[r2SCAN+rVV10] threefold-coordinated Si with two C and one N neighbours and an unpaired dangling bond, near the nitrided SiO2/4H-SiC(11-20) interface, 0.6 Å into the 4H-SiC from interface 1, total charge 0, reaction: Si-H + NH3 → Si-NH2 + H2 (remark: one path at one site in one model; a lower spin state wasn't relaxed; not checked against measurements): ΔETS relative to a lone neutral passivated DB and NH3 gas = 3.99 eV
[HISS] near-interface Si dangling-bond defect (two Ge neighbors, one Si neighbor) in HfO2/SiO2/strained Si0.75Ge0.25(001) (lattice-matched in plane to Si), 0.6 Å into the Si0.75Ge0.25 from interface 4, the lower (001) face of Si0.75Ge0.25 against SiO2, total charge 0, reaction: Si-H + NH3 → Si-NH2 + H2 (remark: one path at one site in one model; the bonds that change differ from those named; an end point may not be fully relaxed; more than one step, with one saddle converged; not checked against measurements): ΔETS relative to a lone neutral passivated DB and NH3 gas = 2.14 eV